TaHf4Se10 (#2), lanthanum substitutional on hafnium (site 1 of 2), 1 of 8 replaced; r2SCAN+SOC (remark: doubtful: it includes the strain energy of another functional's geometry); energy of substitution: -0.39 eV
AgSrTeF (#129), (100) facet, slab thickness = 4.3 Å; r2SCAN; surface energy σ: 0.50 J m⁻²
Ga5N2P2As (#44), carbon substitutional on nitrogen (site 2 of 2), 1 of 10 replaced; r2SCAN; cell parameter a: 3.634 Å; b: 3.617 Å; cell length c: 25.36 Å; average of the 4 shortest interatomic distances from the doping site: 2.028 Å; change in average atomic volume: 0.300 %
dimagnesium silicate (Mg2SiO4) (#36), cobalt substitutional on magnesium (6-fold site), doped with 12.5% cobalt; rSCAN; total spin magnetic moment of the cell: 3 Bohr magnetons; maximum local spin moment: 2.639 Bohr magnetons
Al2GaAs2Sb (#1); r2SCAN+D4; calculated max. energy gap near EF: 0.525 eV; calculated highest occupied to lowest unoccupied eigenvalue gap: 0.525 eV
SnPbSSe (#11), (010) facet, slab thickness = 4.2 Å; LDA; VBM depth below vacuum: 4.98 eV
TaMgGe, (001)-oriented slab, approximately 14 Å thick, indexed in the ordered unit cell, with In on the outermost Mg sites; PBEsol; DOS near EF (about ±0.2 eV): 0.572 states/eV per atom
BiMg8 (#139), (100) facet, slab thickness = 9.7 Å; HSE06; electron work function: 3.53 eV
Hg4N2ICl (#194); r2SCAN (remark: doubtful); orientationally averaged effective hole mass (harmonic average): 0.854 m₀
RhIrFeV (#119), nickel substitutional on iron, 1 of 8 replaced; PBEsol (remark: doubtful); cell parameter a: 3.787 Å; cell length c: 7.155 Å; average of the 12 shortest interatomic distances from the doping site: 2.630 Å; change in average atomic volume: -0.267 %
AgAu8Cu6 (R-3); PBEsol; mean atomic volume: 16.0 Å^3/atom
Rh2PdSn (I4/mmm), (100) surface, 4.1 Å film; PBEsol; surface energy σ: 1.89 J m⁻²
TaGe2 (P6222), (11-20) surface, 6.6 Å film; LDA (remark: doubtful: it includes the strain energy of another functional's geometry); surface energy σ: 1.87 J m⁻²
SnGe3 (#10), (100) facet, 20.5 Å slab, dangling bonds saturated with H; r2SCAN (remark: doubtful: a label or description may not fit the structure that was computed); calculated VBM–CBM gap: 0.00 eV
potassium silver trifluoride (KAgF3) (#62), (100) facet, slab thickness = 6.2 Å; r2SCAN+rVV10; surface energy σ: 0.38 J m⁻²
Zr5S8 (R-3m), Cl substituting for S (4-fold site), 1 in 32; r2SCAN (remark: doubtful: the cells may differ in a second way, such as a distortion that only some of them made, so their differences needn't come from the stated change); cell parameter a: 7.307 Å; cell length c: 18.06 Å; average of the 4 shortest interatomic distances from the doping site: 2.802 Å; change in average atomic volume: 1.118 %